Q: What does PBEsol+SOC give for orthorhombic MnCuCs2I3Cl3 [#42]?
A: The magnetic moment per atom is 0.4 μB per atom.

Q: What does DFT-r2SCAN give for a film with its surfaces parallel to the (001) planes of NiCo (~8 Å thick ({10-11} of the parent hexagonal lattice))?
A: The magnetic moment per atom is 1.3 μB per atom.

Q: What does SCAN+rVV10 give for a film with its surfaces parallel to the (110) planes of IrMnTaTi (thickness ~9 Å, Co replacing the outermost Ir atoms) (remark: doubtful)?
A: The magnetic moment per atom is 0.2 μB per atom.

Q: What does DFT-PBEsol give for FePd4Pt4 [C2/m]?
A: The magnetic moment per atom is 0.5 μB per atom.

Q: What does DFT-PBEsol give for the (001) surface plane of tetragonal Cu4Ni4Rh [#139] (7.0 Å slab) (remark: doubtful)?
A: The magnetic moment per atom is 0.1 μB per atom.

Task: estimate the DFT-PBEsol result for tetragonal MnKTe2 [#119].
Answer: magnetic moment per atom 1.0 μB per atom

Task: estimate the DFT (LDA) result for the (110) surface plane of tetragonal Al3CuNiCo [#99] (8.1 Å slab).
Answer: magnetic moment per atom 0.0 μB per atom

Q: What does DFT-r2SCAN give for the (110) surface of Co4Pt5Zn [P4/mmm] (5.7 Å film)?
A: The magnetic moment per atom is 1.0 μB per atom.